With PBEsol, we obtain for the (010) face of NaLi2Sc3N3Cl3 (space group Cm) (5.0 Å slab) a specific surface energy of 1.0 J m⁻². Calculations on the (100) face of NbTiO4 (space group I-4m2) (5.9 Å slab) with PBEsol yield a specific surface energy of 0.8 J m⁻². With r²SCAN, we obtain for the (110) face of LaNiSi (space group I41md) (4.4 Å slab) a specific surface energy of 1.2 J m⁻². With PBEsol, we obtain for the (11-20) face of nickel monogermanide (space group R-3m) (9.8 Å slab) a specific surface energy of 1.0 J m⁻². With PBE, we obtain for the (001) surface of CoSbS (space group P213) (11.7 Å film) a specific surface energy of 0.8 J m⁻². With MACE-MPA-0 (machine-learned potential), we obtain for the (100) face of NiZnAl2 (space group P21/m) (18.6 Å slab) a specific surface energy of 1.1 J m⁻². With r²SCAN, we obtain for the (001) face of marcasite iron ditelluride (5.8 Å slab) (remark: doubtful) a specific surface energy of 1.1 J m⁻². With PBE, we obtain for the (100) face of D022-TiGa3 (7.6 Å slab) a specific surface energy of 1.4 J m⁻². With LAK, we obtain for the (100) face of Ru2GaP (space group P21) (14.3 Å slab) (remark: doubtful: it includes the strain energy of another functional's geometry) a specific surface energy of 1.8 J m⁻². With r2SCAN+D4, we obtain for the (11-20) face of Ga2Al2Sb3As (space group R3m) (8.7 Å slab) (remark: doubtful: it includes the strain energy of another functional's geometry) a specific surface energy of 0.7 J m⁻². Calculations on the (100) face of NbVAsP (space group Imm2) (10.0 Å slab) with PBE yield a specific surface energy of 2.3 J m⁻². With PBEsol, we obtain for the (010) face of ditantalum pentoxide (space group Cmmm) (6.5 Å slab) a specific surface energy of 0.8 J m⁻².